Calculated properties

In$_3$AlPNSb$_2$ in No. 25, superlattice with 1/1 periodicity by PBEsol => mean bond length at the P site for 2-fold coordination 2.501 Å